Computed values

When I/Al(111) with 4.8 I atoms nm⁻² adsorbed on the originally clean surface (0.83 nm² supercell) is calculated with r2SCAN+rVV10, the total number of ruptured back bonds in the cell is 0.0.
We ran r2SCAN+rVV10 on a-HfO2 (initially 6.7 OH/nm²) with 5.0 OH/nm² replaced by F (1.20 nm² supercell) (remark: a rebuilt layer, which a real surface needn't reach; one patch of a glass that a learned potential made) and found that its total number of ruptured back bonds in the cell is 2.